First-principles data

| crystal | symmetry | case | theory | remark | result |
|---|---|---|---|---|---|
| C₁₂H₁₈Cd₂Cl₄N₆Te₂ | P-1, #2 | - | HSE06+D3(BJ) | doubtful | mean electron effective mass 4.75 electron masses |
| W2Ru7Co | P3m1 | - | PBEsol | - | density of states within about 0.2 eV of the Fermi level 0.893 states/eV per atom; spin polarisation near the Fermi level -2.53 %; largest spin moment on one atom 0.489 μB |
| ZnGa₂Se₄ (zinc gallium selenide) | R3m, #160 | - | r2SCAN+D3(BJ) | - | formation energy -0.62 eV per atom |
| Mo₆InSi (molybdenum indium silicide) | P4/mmm, #123 | - | r2SCAN | - | formation energy 0.14 eV per atom |
| Co7Pt | P-6m2 | - | PBEsol | - | formation energy -0.02 eV per atom |
| NiAg₂GeSe₄ | I-4, #82 | FM spin arrangement | PBEsol | - | volume 23.0 Å³ per atom |
| GaVO₄ (gallium vanadium oxide) | P2/c, #13 | - | PBEsol+DMFT | - | largest lasting moment of a d shell in the paramagnet 0.000 μB; largest instantaneous moment of a d shell 1.446 μB |
| Cu₃BiO₄ (copper bismuth oxide) | P6₃/mmc, #194 | - | MACE-MPA-0 (machine-learned potential) | doubtful: it includes the strain energy of another functional's geometry | formation energy -0.68 eV per atom |
| HfTeF₂ | Pmmn, #59 | - | r2SCAN | - | onset of strong absorption (10 per μm) 2.303 eV; reflectance at 589 nm 33.22 %; refractive index at 589 nm 3.708; extinction coefficient at 589 nm 0.215; refractive index at 193 nm 1.558; extinction coefficient at 193 nm 1.409 |
| C₄N₅Se₃ | P-1, #2 | 4.5 GPa | HSE06+D3(BJ) | - | density of states within about 0.4 eV of the Fermi level 0.121 states/eV per atom |
| LaLi₂SbTe₃S | Pm, #6 | - | PBEsol | - | formation energy -0.99 eV per atom |
| SnC (tin carbide) | P6₃mc, #186 | [11-20] axis strained uniaxially by +0.8% | PBEsol | - | hole mass (harmonic mean over directions) 0.221 m_e; energy relative to the unstrained cell 0.649 meV/atom; uniaxial stress, positive in tension 1.841 GPa |